Simulation summary

[MACE-MPA-0 (machine-learned potential)] BaBi in P63/mmc: energy of formation = -0.88 eV/atom
[PET-OMat-S (machine-learned potential)] Ni4PdIr3 in Pmm2: energy of formation = 0.05 eV/atom
[r²SCAN] Re4NbTa2 in C2/m: energy of formation = -0.22 eV/atom
[OFR2] PbCu2As2 in I-42d (remark: doubtful: it includes the strain energy of another functional's geometry): energy of formation = 0.20 eV/atom
[PBEsol] Al3Au2PtZr2Hf in Amm2: energy of formation = -0.83 eV/atom
[PBEsol] Cd2SrK2Te4 in C2/m: energy of formation = -0.93 eV/atom
[PBEsol] In6O in R-3m: energy of formation = -0.12 eV/atom
[HSE06] AlFe14Ge in Cmmm (remark: doubtful): energy of formation = -0.07 eV/atom